Relaxed structures from a DFT study of interstitial F near the interface of amorphous Al2O3 on amorphous InGaZn4O7

They can include metastable forms and reference structures, such as a clean host or a free molecule. Learned potentials proposed many of the starting structures, and made any amorphous part.

A periodic cell (Al52FGa11In11O155Zn44, net moment 1 μB), relaxed in r2SCAN:
274
Lattice="11 0 0 0 11 0 0 0 25.5228" pbc="T T T"
O 2.212 0.309 0.039
Al 3.663 1.327 0.078
Zn 3.625 4.416 0.085
O 5.61 4.036 0.199
O 8.565 7.701 0.159
Zn 0.583 1.301 0.253
Zn 5.097 8.613 0.342
Al 10.691 4.546 0.38
Zn 2.254 6.955 0.405
Zn 10.512 7.869 0.518
Ga 6.657 0.458 0.574
O 7.018 9.689 0.595
In 7.521 5.765 0.651
O 3.231 8.821 0.808
O 5.998 7.178 1.405
Zn 8.64 2.256 1.496
O 2.997 5.592 1.473
O 4.013 1.85 1.732
O 10.444 1.521 1.865
O 7.781 3.928 2.102
O 0.883 7.576 2.118
In 7.746 8.402 2.128
O 6.889 1.332 2.17
O 10.86 4.443 2.167
In 5.73 3.182 2.311
Zn 4.475 6.51 2.402
O 8.657 6.544 2.54
Zn 1.359 5.672 2.605
Zn 2.388 8.881 2.648
Zn 10.748 10.844 2.809
O 9.552 9.32 2.95
O 1.696 10.659 3.044
Ga 3.07 0.934 3.068
Zn 0.342 2.746 3.197
O 4.885 4.865 3.339
Zn 10.512 7.673 3.57
O 3.809 7.89 3.643
In 8.95 4.798 3.655
O 6.965 9.555 3.655
O 2.179 2.418 3.804
O 4.416 10.959 3.838
Zn 6.314 0.6 3.889
O 5.487 2.499 4.409
O 1.963 5.447 4.463
Zn 5.277 8.939 4.459
Ga 8.653 9.994 4.598
O 10.207 3.341 4.729
In 3.437 3.827 4.686
O 10.286 0.141 4.79
Zn 5.742 5.745 4.852
O 0.938 8.358 4.872
O 9.965 6.283 5.025
Zn 2.618 7.283 5.093
O 7.571 5.007 5.293
Zn 1.014 10.303 5.26
O 7.681 0.415 5.366
O 6.359 7.378 5.58
Zn 4.313 0.521 5.714
In 0.386 4.809 5.758
O 8.936 8.615 5.787
Zn 9.443 1.564 5.912
Ga 8.132 6.849 5.921
O 4.654 4.656 6.111
O 2.459 0.243 6.176
In 6.46 3.235 6.194
O 5.075 9.754 6.215
In 10.755 7.937 6.626
O 1.857 3.574 6.651
O 3.279 7.725 6.841
Zn 6.661 10.787 6.925
Zn 1.543 1.647 7.022
O 5.419 1.451 7.052
O 8.211 2.459 7.144
Zn 5.378 8.152 7.263
O 0.59 6.154 7.427
O 0.78 9.522 7.428
Zn 2.846 9.597 7.402
O 10.722 1.492 7.576
O 8.761 6.883 7.734
Zn 4.684 5.102 7.995
O 6.253 4.025 8.222
Zn 2.368 6.78 8.22
O 6.764 9.577 8.421
Zn 9.713 2.869 8.536
Ga 1.985 3.831 8.516
O 5.596 6.743 8.54
Zn 4.248 1.189 8.58
Zn 0.057 10.853 8.62
Zn 7.003 2.333 8.787
O 2.567 2.111 8.873
Zn 7.295 5.617 8.861
Zn 10.239 5.721 8.927
O 3.858 10.301 8.918
O 3.115 5.122 9.131
In 8.363 8.491 9.179
O 8.791 4.469 9.339
O 0.394 4.008 9.388
O 9.52 10.15 9.661
O 2.333 7.741 9.828
O 5.7 1.388 9.933
O 8.568 2.044 10.071
Zn 5.682 10.212 10.054
O 10.403 7.162 10.217
O 1.162 10.976 10.24
O 7.515 7.058 10.425
Zn 5.512 7.268 10.397
In 2.835 9.608 10.679
Ga 8.548 0.364 10.796
In 2.143 1.7 10.967
Ga 1.049 7.273 11.025
Ga 8.417 3.688 11.098
Zn 3.448 5.106 11.229
O 4.747 8.832 11.231
O 6.597 3.905 11.346
Zn 0.387 4.413 11.347
O 7.178 10.325 11.301
Ga 5.399 2.478 11.376
Zn 10.774 9.989 11.38
O 3.694 3.185 11.462
Zn 8.962 6.939 11.738
O 3.49 0.315 11.786
O 9.592 4.955 11.834
O 4.921 6.133 11.939
O 1.673 5.781 12.02
O 1.173 8.816 12.014
O 0.697 2.672 12.11
O 9.753 0.414 12.171
O 9.371 8.655 12.602
Zn 6.454 5.309 12.765
O 8.465 2.676 12.887
Zn 4.707 7.843 12.97
Zn 7.684 9.546 12.99
O 5.628 1.63 13.115
Ga 10.178 1.974 13.079
Al 4.095 0.545 13.397
O 7.98 6.243 13.609
Zn 10.967 8.604 13.658
Zn 9.637 5.285 13.796
O 2.983 7.538 13.847
Al 1.979 6.077 13.982
Ga 7.103 2.431 14.097
Zn 1.552 2.752 14.109
Zn 4.305 3.26 14.072
O 6.303 8.347 14.05
O 3.152 1.694 14.223
O 2.749 4.459 14.186
O 0.187 6.706 14.205
O 6.168 4.075 14.329
O 4.175 10.006 14.325
O 0.189 1.295 14.386
O 10.601 3.795 14.385
O 7.178 10.629 14.569
O 1.202 9.627 14.771
Al 7.503 7.34 14.95
Al 2.816 8.921 14.918
Al 5.727 9.802 15.245
Al 0.399 0.028 15.497
O 7.823 1.885 15.734
O 8.878 7.984 15.847
Al 8.132 0.167 15.903
O 1.801 5.98 15.93
Al 5.906 4.822 16.037
O 4.347 5.73 16.03
Al 0.213 6.717 16.02
O 9.759 10.498 15.976
Al 10.822 3.814 16.104
Al 2.979 4.488 16.133
O 4.544 3.26 16.155
O 6.775 6.408 16.21
O 1.545 3.282 16.259
O 5.308 0.233 16.534
O 10.134 5.454 16.581
O 3.051 8.38 16.565
O 6.04 8.838 16.67
O 1.118 0.556 16.916
O 7.459 4.186 16.878
O 0.247 8.167 17.04
Al 9.691 9.022 16.974
Al 4.855 1.823 17.134
O 9.864 2.945 17.233
Al 3.535 6.577 17.421
Al 1.73 2.007 17.498
Al 7.979 2.574 17.451
Al 8.631 5.308 17.544
O 7.641 10.843 17.566
Al 6.505 7.501 17.803
Al 1.817 8.613 17.82
O 3.083 4.773 17.934
Al 5.884 10.128 17.969
O 3.356 1.46 18.064
O 6.18 2.51 18.173
O 7.846 6.535 18.501
O 5.013 6.74 18.478
O 2.36 7.184 18.643
O 9.522 9.507 18.703
O 1.116 2.887 18.898
O 4.283 9.816 18.88
O 1.688 9.978 18.868
O 8.826 1.763 18.966
Al 3.077 0.033 19.107
Al 8.575 0.019 19.068
Al 10.217 3.003 19.088
O 6.488 8.844 19.118
O 9.172 4.518 19.151
F 5.914 0.453 19.354
Al 2.513 4.165 19.452
Al 5.737 3.191 19.733
O 3.952 3.185 20.115
O 6.418 4.816 20.081
O 1.13 5.199 20.098
Al 8.16 5.652 20.123
Al 5.148 6.069 20.103
Al 9.969 8.581 20.129
O 0.623 8.154 20.311
Al 5.017 8.881 20.292
Al 1.975 6.874 20.361
O 9.076 7.181 20.53
O 10.932 0.057 20.637
O 3.542 5.652 20.662
Al 1.458 9.719 20.672
O 7.917 10.874 20.698
O 2.55 0.229 20.809
O 10.593 2.919 20.94
O 3.08 8.49 21.005
Al 6.307 0.481 21.091
O 5.929 2.198 21.195
O 5.709 7.357 21.157
Al 0.613 4.268 21.463
O 5.289 10.118 21.579
O 9.769 9.424 21.706
Al 10.82 1.42 21.834
Al 4.23 2.687 21.856
O 8.456 5.445 22.012
O 2.234 3.697 22.104
O 1.821 6.571 22.192
Al 9 7.144 22.269
Al 8.53 10.54 22.33
Al 3.294 5.379 22.548
Al 2.453 0.273 22.599
O 1.173 9.837 22.556
O 9.309 1.196 22.696
O 3.998 1.189 22.797
O 4.707 4.14 22.834
Al 2.913 8.118 22.773
O 7.665 7.995 22.941
O 6.881 0.381 22.981
O 1.16 1.536 23.022
O 10.816 4.725 22.995
Al 5.94 7.331 23.001
O 4.186 6.899 23.172
O 10.421 7.444 23.281
O 7.54 3.387 23.443
Al 8.995 4.504 23.37
Al 5.091 10.572 23.377
Al 10.675 9.25 23.453
Al 7.912 1.695 23.648
O 3.365 9.85 23.578
Al 0.831 6.316 23.701
Al 1.72 3.246 23.85
Al 6.048 4.299 23.978
O 9.003 9.922 23.962
O 2.305 5.074 24.14
O 6.558 5.962 24.114
O 5.812 8.911 24.07
O 1.928 7.85 24.274
Al 7.72 8.854 24.564
O 3.104 2.746 24.826
Al 2.14 9.563 25.048
O 5.102 0.425 25.092
O 9.083 4.689 25.148
O 0.44 3.131 25.15
O 0.308 9.509 25.178
O 8.025 1.448 25.349
O 0.336 6.117 25.455

A periodic cell (Al52FGa11In11O155Zn44, net moment 1 μB), relaxed in HSE06:
274
Lattice="11 0 0 0 11 0 0 0 25.5228" pbc="T T T"
O 2.171 0.316 0.017
Al 3.615 1.34 0.044
Zn 3.579 4.391 0.045
Zn 0.554 1.333 0.209
O 5.537 3.926 0.181
O 8.558 7.76 0.178
Al 10.689 4.566 0.341
Zn 5.083 8.627 0.333
Zn 2.249 6.964 0.352
Ga 6.62 0.484 0.508
Zn 10.514 7.888 0.457
O 6.973 9.712 0.562
In 7.553 5.818 0.656
O 3.201 8.833 0.764
Zn 8.614 2.263 1.443
O 2.997 5.611 1.43
O 5.994 7.204 1.399
O 3.974 1.848 1.698
O 10.432 1.539 1.843
O 6.856 1.339 2.112
O 7.777 3.945 2.074
O 10.872 4.459 2.123
O 0.867 7.593 2.107
In 7.736 8.437 2.106
In 5.726 3.191 2.27
Zn 4.465 6.518 2.377
O 8.612 6.558 2.538
Zn 1.364 5.692 2.568
Zn 2.374 8.891 2.607
Zn 10.723 10.873 2.797
O 9.535 9.338 2.945
Ga 3.061 0.951 3.05
O 1.685 10.672 3.05
Zn 0.336 2.78 3.168
O 4.875 4.87 3.309
In 8.937 4.811 3.634
Zn 10.504 7.695 3.556
O 3.797 7.907 3.621
O 6.959 9.57 3.632
O 4.402 0.002 3.847
O 2.184 2.439 3.795
Zn 6.305 0.633 3.864
O 5.541 2.535 4.366
O 1.962 5.454 4.444
Zn 5.287 8.933 4.438
In 3.443 3.852 4.637
Ga 8.639 9.993 4.59
O 10.211 3.386 4.696
O 10.272 0.143 4.783
Zn 5.762 5.707 4.835
O 0.927 8.37 4.876
O 9.96 6.296 5.004
Zn 2.612 7.303 5.079
Zn 1.02 10.317 5.195
O 7.584 5.003 5.285
O 7.672 0.41 5.355
O 6.352 7.357 5.557
Zn 4.259 0.46 5.732
In 0.389 4.826 5.734
O 8.927 8.613 5.776
Zn 9.42 1.532 5.934
Ga 8.127 6.846 5.899
O 4.643 4.633 6.086
O 2.408 0.215 6.21
In 6.447 3.21 6.186
O 5.091 9.732 6.197
In 10.742 7.935 6.602
O 1.812 3.579 6.67
O 3.249 7.719 6.849
Zn 6.632 10.798 6.913
O 5.372 1.449 7.023
Zn 1.521 1.657 7.032
O 8.186 2.443 7.147
Zn 5.325 8.12 7.227
O 0.56 6.156 7.411
O 0.743 9.46 7.496
Zn 2.768 9.577 7.456
O 10.703 1.465 7.595
O 8.739 6.892 7.721
Zn 4.687 5.112 7.973
O 6.256 4.035 8.193
Zn 2.327 6.777 8.235
O 6.765 9.642 8.45
Zn 9.707 2.855 8.546
Ga 1.977 3.826 8.526
O 5.607 6.75 8.535
Zn 4.241 1.178 8.583
Zn 0.047 10.83 8.646
Zn 6.999 2.364 8.808
Zn 7.312 5.618 8.833
O 2.558 2.11 8.895
O 3.837 10.296 8.927
Zn 10.25 5.717 8.954
O 3.119 5.114 9.115
In 8.323 8.496 9.121
O 8.791 4.46 9.348
O 0.398 4.013 9.407
O 9.502 10.108 9.676
O 5.694 1.396 9.934
O 2.363 7.729 9.855
O 8.571 2.034 10.083
Zn 5.694 10.229 10.091
O 10.462 7.116 10.272
O 1.172 10.956 10.26
O 7.546 7.081 10.408
Zn 5.536 7.266 10.399
In 2.848 9.6 10.693
Ga 8.553 0.348 10.789
In 2.159 1.675 10.983
Ga 8.438 3.673 11.111
Ga 1.101 7.25 11.066
Zn 3.483 5.088 11.238
O 4.761 8.828 11.237
Ga 5.411 2.449 11.404
O 6.62 3.864 11.372
Zn 0.414 4.396 11.373
Zn 10.774 9.933 11.373
O 7.168 10.38 11.368
O 3.713 3.165 11.479
Zn 8.99 6.95 11.727
O 3.499 0.298 11.818
O 9.611 4.926 11.846
O 4.958 6.131 11.947
O 1.719 5.758 12.049
O 1.202 8.804 12.037
O 0.714 2.643 12.116
O 9.766 0.38 12.151
O 9.408 8.645 12.651
Zn 6.474 5.275 12.778
O 8.504 2.653 12.922
Zn 4.747 7.848 12.979
Zn 7.763 9.61 13.034
O 5.643 1.618 13.147
Ga 10.204 1.918 13.059
Al 4.111 0.537 13.425
O 8.012 6.222 13.591
Zn 0.027 8.601 13.694
Zn 9.683 5.262 13.797
O 3.023 7.543 13.873
Al 2.027 6.072 14.022
Ga 7.137 2.408 14.127
Zn 4.312 3.24 14.1
O 6.344 8.366 14.09
O 3.159 1.679 14.242
Zn 1.551 2.74 14.161
O 2.775 4.453 14.233
O 0.243 6.699 14.227
O 6.189 4.048 14.345
O 0.189 1.269 14.391
O 10.675 3.812 14.43
O 4.227 10.014 14.382
O 7.241 10.644 14.642
O 1.25 9.653 14.827
Al 7.561 7.324 14.914
Al 2.855 8.925 14.944
Al 5.798 9.795 15.275
Al 0.4 0.041 15.543
O 7.837 1.904 15.785
O 8.93 7.914 15.846
Al 8.164 0.196 16.005
Al 5.918 4.79 16.039
O 1.845 5.99 15.976
Al 0.243 6.703 16.034
O 9.764 10.458 15.983
Al 10.862 3.815 16.148
O 4.37 5.709 16.065
O 6.749 6.413 16.144
O 4.566 3.249 16.175
Al 3.003 4.471 16.175
O 1.582 3.28 16.315
O 5.4 0.249 16.579
O 10.165 5.456 16.612
O 3.102 8.372 16.579
O 6.206 8.902 16.751
O 7.469 4.22 16.91
O 0.987 0.658 16.979
O 0.278 8.159 17.032
Al 9.707 8.983 16.968
Al 4.878 1.83 17.163
O 9.878 2.97 17.264
Al 3.524 6.557 17.434
Al 7.993 2.599 17.508
Al 1.744 2.02 17.588
Al 8.662 5.324 17.575
Al 6.482 7.404 17.68
O 7.771 10.947 17.717
Al 1.839 8.6 17.806
O 3.119 4.777 17.973
Al 6.055 10.255 17.99
O 3.383 1.391 18.058
O 6.191 2.523 18.189
O 7.818 6.572 18.489
O 5.025 6.769 18.482
O 2.373 7.196 18.65
O 9.518 9.432 18.688
O 1.766 10.023 18.762
O 4.4 9.666 18.88
O 8.818 1.891 19.04
O 1.147 2.952 18.955
Al 10.235 3.067 19.111
Al 3.201 10.957 19.116
Al 8.954 0.136 19.232
O 9.171 4.562 19.151
O 6.414 8.877 19.213
F 5.776 0.484 19.375
Al 2.539 4.235 19.523
Al 5.747 3.187 19.748
O 3.971 3.171 20.125
O 6.423 4.812 20.068
O 1.124 5.297 20.089
Al 5.16 6.062 20.103
Al 9.96 8.493 20.091
Al 8.147 5.627 20.156
O 10.652 0.26 20.323
O 0.661 8.325 20.273
Al 1.986 6.973 20.37
O 9.195 7.039 20.473
Al 4.893 8.815 20.453
Al 1.085 10.084 20.475
O 7.893 10.85 20.645
O 2.501 0.223 20.737
O 3.559 5.622 20.651
O 10.542 3.027 20.946
O 3.222 8.358 21.026
Al 6.315 0.477 21.089
O 5.954 2.198 21.206
O 5.755 7.322 21.183
Al 0.578 4.358 21.439
O 5.258 10.136 21.578
Al 10.76 1.442 21.692
O 9.552 9.163 21.701
Al 4.262 2.672 21.851
O 8.378 5.537 22.038
O 2.201 3.774 22.053
O 1.818 6.6 22.174
Al 9.006 7.289 22.217
Al 8.521 10.508 22.275
O 0.927 10.075 22.405
Al 2.368 0.296 22.523
Al 3.273 5.349 22.53
O 9.291 1.164 22.62
O 3.945 1.175 22.745
O 4.699 4.11 22.847
Al 2.949 8.062 22.764
O 6.866 0.377 22.949
O 1.119 1.617 22.892
O 10.786 4.792 22.979
O 7.619 7.94 23.021
Al 5.939 7.275 23.05
O 4.19 6.838 23.193
O 10.415 7.457 23.308
O 7.557 3.398 23.436
Al 8.962 4.588 23.359
Al 10.629 9.27 23.41
Al 5.02 10.58 23.351
O 3.245 9.861 23.489
Al 7.922 1.691 23.588
Al 0.806 6.331 23.674
Al 1.661 3.255 23.774
O 8.974 9.944 23.932
Al 6.04 4.255 24.006
O 5.732 8.919 24.041
O 2.273 5.081 24.114
O 6.52 5.918 24.199
O 1.91 7.88 24.224
Al 7.697 8.883 24.556
O 3.02 2.733 24.779
O 5.047 0.432 25.049
Al 2.108 9.58 25.011
O 0.388 3.144 25.088
O 9.076 4.745 25.137
O 0.291 9.528 25.12
O 8.003 1.452 25.295
O 0.348 6.137 25.444

A periodic cell (Al52FGa11In11O155Zn44, charge -1), relaxed in HSE06:
274
Lattice="11 0 0 0 11 0 0 0 25.5228" pbc="T T T"
Zn 0.536 1.3 0.102
Zn 3.556 4.293 0.13
Zn 2.358 6.767 0.133
O 5.483 3.814 0.192
O 8.546 7.729 0.191
Al 10.637 4.584 0.341
Zn 5.062 8.619 0.347
Ga 6.642 0.458 0.489
Zn 10.514 7.85 0.505
O 6.984 9.687 0.57
In 7.534 5.809 0.658
O 3.162 8.731 0.735
Zn 8.617 2.257 1.393
O 5.97 7.184 1.416
O 2.973 5.578 1.455
O 3.947 1.787 1.669
O 10.441 1.522 1.794
O 6.87 1.313 2.101
O 7.764 3.929 2.053
O 10.822 4.468 2.127
In 7.714 8.423 2.111
O 0.775 7.578 2.16
In 5.722 3.144 2.267
Zn 4.439 6.501 2.385
Zn 1.321 5.717 2.543
Zn 2.32 8.821 2.543
O 8.57 6.547 2.57
Zn 10.692 10.86 2.744
O 9.505 9.338 2.949
Ga 3.045 0.92 3.028
O 1.669 10.632 3.018
Zn 0.321 2.767 3.13
O 4.86 4.839 3.3
In 8.92 4.784 3.624
Zn 10.45 7.689 3.601
O 3.761 7.895 3.615
O 6.935 9.56 3.64
O 2.169 2.412 3.777
Zn 6.295 0.609 3.851
O 4.381 10.986 3.853
O 5.548 2.506 4.352
O 1.934 5.445 4.431
Zn 5.255 8.924 4.423
In 3.412 3.844 4.62
Ga 8.63 9.994 4.585
O 10.202 3.362 4.683
O 10.27 0.145 4.757
Zn 5.754 5.676 4.822
O 0.898 8.369 4.913
O 9.926 6.276 5.022
Zn 2.58 7.296 5.074
Zn 1.038 10.321 5.083
O 7.569 4.969 5.281
O 7.67 0.407 5.354
O 6.341 7.329 5.547
Zn 4.232 0.432 5.738
In 0.369 4.814 5.724
O 8.918 8.607 5.767
Zn 9.419 1.532 5.92
Ga 8.118 6.83 5.889
O 4.625 4.605 6.074
O 2.371 0.172 6.201
In 6.437 3.188 6.178
O 5.092 9.714 6.19
In 10.722 7.94 6.633
O 1.787 3.561 6.656
O 3.237 7.707 6.84
Zn 6.623 10.792 6.905
O 5.352 1.435 7.007
Zn 1.512 1.635 7.022
O 8.182 2.431 7.15
Zn 5.298 8.096 7.207
O 0.548 6.138 7.406
Zn 2.732 9.558 7.469
O 10.692 1.45 7.591
O 0.74 9.382 7.62
O 8.727 6.896 7.717
Zn 4.678 5.101 7.96
O 6.252 4.032 8.182
Zn 2.31 6.773 8.233
Ga 1.965 3.817 8.512
O 5.598 6.744 8.529
O 6.758 9.662 8.457
Zn 4.244 1.175 8.584
Zn 9.709 2.843 8.555
Zn 0.038 10.828 8.654
Zn 7.01 2.372 8.812
Zn 7.305 5.615 8.832
O 2.548 2.097 8.861
O 3.826 10.294 8.918
Zn 10.252 5.704 8.953
O 3.107 5.106 9.091
In 8.307 8.505 9.113
O 8.787 4.457 9.346
O 0.394 3.997 9.415
O 9.486 10.114 9.68
O 5.698 1.409 9.93
O 2.412 7.701 9.866
O 8.573 2.039 10.098
Zn 5.693 10.24 10.101
O 10.482 7.109 10.256
O 1.169 10.964 10.263
O 7.538 7.084 10.398
Zn 5.518 7.268 10.392
In 2.848 9.603 10.691
Ga 8.548 0.351 10.807
In 2.163 1.684 10.961
Ga 8.439 3.687 11.124
Ga 1.121 7.24 11.055
O 4.764 8.836 11.236
Zn 3.48 5.098 11.254
Ga 5.409 2.48 11.394
O 3.704 3.175 11.407
O 6.623 3.892 11.373
Zn 0.402 4.412 11.393
Zn 10.768 9.921 11.357
O 7.164 10.382 11.382
Zn 8.992 6.956 11.706
O 3.513 0.317 11.795
O 9.598 4.961 11.85
O 4.959 6.141 11.948
O 1.209 8.802 12.007
O 0.715 2.646 12.101
O 1.721 5.76 12.063
O 9.78 0.375 12.154
O 9.412 8.648 12.615
Zn 6.486 5.31 12.797
O 8.524 2.667 12.915
Ga 10.213 1.914 13.047
Zn 4.747 7.86 12.987
Zn 7.746 9.574 13.041
O 5.659 1.65 13.13
Al 4.126 0.573 13.402
O 8.01 6.266 13.637
Zn 0.027 8.6 13.667
Zn 9.697 5.361 13.816
O 3.034 7.578 13.898
Ga 7.156 2.427 14.123
Zn 1.567 2.799 14.108
Al 2.062 6.098 14.066
O 6.332 8.349 14.101
O 3.174 1.732 14.2
Zn 4.377 3.243 14.191
O 2.843 4.488 14.24
O 6.229 4.077 14.347
O 0.298 6.753 14.277
O 4.229 10.051 14.341
O 0.177 1.342 14.422
O 10.747 3.935 14.379
O 7.221 10.626 14.621
O 1.239 9.697 14.734
Al 2.849 8.992 14.937
Al 7.548 7.351 14.992
Al 5.769 9.806 15.276
Al 0.359 0.035 15.495
O 7.847 1.87 15.76
O 8.977 7.933 15.854
Al 8.096 0.153 16.024
O 1.889 6.016 16.025
O 9.726 10.479 15.965
Al 10.906 3.938 16.099
Al 5.948 4.798 16.086
O 4.383 5.706 16.079
Al 0.311 6.799 16.096
O 1.596 3.285 16.209
O 4.737 3.267 16.246
Al 3.045 4.444 16.186
O 6.804 6.416 16.249
O 5.432 0.257 16.561
O 10.189 5.556 16.622
O 3.166 8.535 16.584
O 6.186 8.881 16.719
O 7.498 4.211 16.899
O 1.006 0.501 16.965
O 0.381 8.298 17.049
Al 9.748 9.014 16.967
O 9.922 3.03 17.137
Al 5.008 1.841 17.291
Al 1.695 1.969 17.409
Al 8.128 2.615 17.413
Al 8.627 5.408 17.542
Al 3.508 6.477 17.475
O 7.73 10.839 17.738
Al 6.417 7.463 17.824
O 3.348 1.585 17.854
Al 1.982 8.814 17.864
O 3.086 4.714 17.981
Al 6.017 10.233 17.986
O 6.439 2.376 18.332
O 5.015 6.58 18.503
O 7.826 6.619 18.566
O 2.398 7.265 18.614
O 9.533 9.396 18.686
O 9.006 1.771 18.829
O 1.09 2.888 18.782
O 2.233 10.192 18.911
Al 10.283 3.044 19.042
O 9.196 4.54 19.066
O 6.002 8.835 19.125
Al 8.944 0.07 19.209
O 5.048 0.193 19.283
Al 3.297 0.737 19.442
Al 2.489 4.021 19.477
Al 6.682 3.002 19.991
O 6.545 4.751 20.061
O 1.166 5.224 20.05
Al 5.197 5.852 20.103
Al 10.02 8.482 20.087
O 3.418 2.595 20.192
Al 8.236 5.606 20.155
O 0.745 8.408 20.203
O 10.666 0.184 20.328
Al 1.968 6.934 20.307
Al 1.2 10.142 20.445
O 9.425 6.932 20.479
O 7.743 10.891 20.546
Al 5.013 8.592 20.566
O 3.635 5.323 20.661
Al 6.045 0.307 20.803
F 8.096 2.931 20.906
O 10.676 2.957 20.882
O 2.421 0.324 20.964
O 3.302 8.222 20.968
O 5.745 2.02 21.12
O 5.81 7.118 21.219
Al 0.572 4.346 21.438
O 9.408 9.137 21.62
O 5.261 9.965 21.637
Al 10.757 1.39 21.694
Al 4.156 2.545 21.818
O 8.338 5.567 22.036
O 1.814 6.552 22.115
O 2.119 3.773 22.166
Al 8.996 7.297 22.181
Al 8.396 10.5 22.216
Al 3.265 5.258 22.525
O 0.878 10.047 22.486
O 9.259 1.097 22.581
Al 2.294 0.271 22.716
Al 2.954 8.008 22.725
O 4.663 3.982 22.839
O 3.919 1.113 22.897
O 6.824 0.306 22.991
O 1.023 1.595 23.033
O 10.729 4.8 22.953
Al 5.943 7.168 23.091
O 7.604 7.861 23.052
O 4.173 6.77 23.185
Al 8.893 4.578 23.335
O 10.395 7.481 23.273
Al 5.044 10.536 23.37
Al 7.884 1.649 23.535
O 7.511 3.366 23.473
Al 10.579 9.277 23.457
O 3.252 9.759 23.486
Al 0.748 6.332 23.624
Al 1.594 3.253 23.824
O 8.93 9.909 23.894
Al 5.981 4.16 24.02
O 5.733 8.835 24.075
O 2.278 5.109 24.165
O 6.461 5.827 24.243
O 1.865 7.837 24.159
Al 7.677 8.845 24.553
O 2.926 2.704 24.846
Al 2.08 9.487 24.985
O 5.04 0.336 25.1
O 0.328 3.16 25.119
O 9.039 4.755 25.12
O 0.262 9.48 25.166
O 8.009 1.43 25.263
O 2.159 0.253 25.42
O 0.327 6.132 25.423
Al 3.607 1.284 25.516
